First-principles data

HSE06 gives monoclinic Ge₃Pb₃C₂ (Cm) a mean atomic volume of 21.8 Å^3/atom. HSE06+D3 gives triclinic GaCl₂I (P1̄) (at a pressure of 2 GPa) (remark: without LO-TO splitting) a highest Γ-point phonon frequency of 424 cm-1. r²SCAN predicts that rhombohedral ordered Mg₀.₂Cd₀.₈Se₀.₆Te₀.₄ (R3m) has a lowest zone-center optical phonon frequency (negative if imaginary) of 22.00 cm-1, an isotropic average of the lattice thermal conductivity tensor at 300 K of 4.776 W m⁻¹ K⁻¹, a phonon thermal conductivity perpendicular to the c-axis at 300 K of 5.292 W m⁻¹ K⁻¹ and a mean κ_lat of the monoisotopic crystal at T = 300 K of 4.871 W m⁻¹ K⁻¹. PBEsol predicts that monoclinic IrLiRb₂I₅Br (Cm) has a ⟨ε∞⟩ of 4.209 and an isotropically averaged refractive index n(λ → ∞) of 2.051. r²SCAN gives monoclinic Ni₂Fe₃ (C2/m) a formation energy per atom of -0.03 eV atom⁻¹. PBEsol gives La5SbP4 (Immm) a mean atomic volume of 28.0 Å^3/atom. PBEsol predicts that hexagonal ReB₂ (P6₃/mmc) has a lowest zone-center optical phonon frequency (negative if imaginary) of 44.46 cm-1. PBEsol gives cubic Cu₄AgRh (F4̄3m) a near-Fermi-level density of states (DOS, window half-width ≈ 0.2 eV) of 0.438 states/eV per atom, a G_Hill of 66.15 GPa, an E_Hill of 175.9 GPa, a second-order elastic constant C11 of 240.2 GPa, a second-order elastic constant C12 of 137.8 GPa and a second-order elastic constant C44 of 78.50 GPa. HSE06 predicts that rhombohedral Al₃InNSb₃ (R3m) has a mean atomic volume of 25.5 Å^3/atom. HSE06 predicts that orthorhombic InYS₃ (Pnma) has a calculated Eg^dir of 2.616 eV. vdW-DF2 gives tetragonal In₂CuAsSe₂ (I4̄m2) a mean atomic volume of 29.5 Å^3/atom. PET-OMat-S (machine-learned potential) predicts that Ta3V3N4 (P4mm) has a lowest zone-center optical phonon frequency (negative if imaginary) of 40.67 cm-1. r2SCAN+D3(BJ) gives trigonal Ti₃SSe₃Te₂ (P3m1) a formation energy per atom of -1.19 eV atom⁻¹. PBEsol predicts that tetragonal ordered Mg₀.₄Cd₀.₂Zn₀.₄Te (I4̄m2) has a lowest zone-center optical phonon frequency (negative if imaginary) of 32.76 cm-1, a ⟨ε∞⟩ of 7.457 and an isotropically averaged refractive index n(λ → ∞) of 2.731. PBEsol predicts that tetragonal ordered Sc₀.₂₅Ga₀.₂₅Al₀.₅N (P4̄2m) (remark: without LO-TO splitting) has a highest Γ-point phonon frequency of 699 cm-1. MACE-MPA-0 (machine-learned potential) gives monoclinic Ag₂CuO (C2/m) a formation energy per atom of -0.14 eV atom⁻¹. PBE0 gives rhombohedral ordered ZnS₀.₇₅Te₀.₂₅ (R3m) (remark: without LO-TO splitting) a highest Γ-point phonon frequency of 336 cm-1. As measured, unstrained NiSi (Pnma) has a band gap of 0 eV (metallic, no gap). HISS gives orthorhombic NiSi (Imma) (keeping the NiAl lattice) a calculated bandgap energy of 0.00 eV. r2SCAN+rVV10 predicts that trigonal VZrSe₂Te₂ (P3m1) has a mean atomic volume of 25.9 Å^3/atom. HSE06 gives chalcopyrite MgGeAs₂ a mean atomic volume of 24.6 Å^3/atom. r2SCAN+D3(BJ)-ATM gives monoclinic ScInRb₂S₄ (P2/m) a mean atomic volume of 24.6 Å^3/atom. PBEsol predicts that B2PSb (R3m) (+0.5% uniaxial strain along [0001]) (remark: without LO-TO splitting) has a highest Γ-point phonon frequency of 772 cm-1. PBEsol+D3(BJ) predicts that tetragonal AlAsO₄ (I4̄) (+3% biaxial strain parallel to (001)) has a calculated Eg^dir of 4.516 eV. r2SCAN+rVV10 predicts that orthorhombic NiV₅ (Cmmm) has a near-Fermi-level density of states (DOS, window half-width ≈ 0.2 eV) of 1.073 states/eV per atom.